Within r2SCAN+rVV10, Fe$_{3}$Co$_{3}$Pt$_{4}$ (space group No. 156) is found to have a density of states within about 0.2 eV of the Fermi level of 0.786 states/eV per atom, a spin polarisation near the Fermi level of -48.31 % and a largest spin moment on one atom of 3.125 μB. LaYNi4Ga2 (space group P-6m2) (+1.2% biaxial strain in the (0001) plane) was studied in r2SCAN, where its density of states within about 0.2 eV of the Fermi level equals 0.601 states/eV per atom, its energy relative to the unstrained cell equals 3.088 meV/atom and its mean in-plane stress, positive in tension equals 2.338 GPa. Y$_{3}$La$_{3}$Ta$_{2}$O$_{14}$ (space group No. 5) was studied in HSE06, where its calculated band gap equals 5.14 eV. Zn$_{3}$Hg$_{2}$S$_{4}$Se (space group No. 119) was studied in PBEsol, where its volume equals 22.2 Å³ per atom. Within PBEsol, LiNaAl$_{2}$Se$_{4}$ (space group No. 121) is found to have a hole mass (harmonic mean over directions) of 1.123 m_e, a shear modulus (Hill average) of 9.90 GPa, a Young's modulus (Hill average) of 27.44 GPa, an elastic constant C11 of 51.50 GPa and an elastic constant C12 of 43.90 GPa. Within LDA, Ti$_{3}$Pt$_{3}$Si$_{2}$Ge (space group No. 174) is found to have a volume of 14.6 Å³ per atom. Within TASK, Na3P (space group Pm-3m) is found to have a calculated band gap of 1.76 eV. Ba$_{7}$Sb$_{3}$N$_{2}$ (space group No. 139) was studied in mTASK, where its density of states within about 0.4 eV of the Fermi level equals 0.560 states/eV per atom.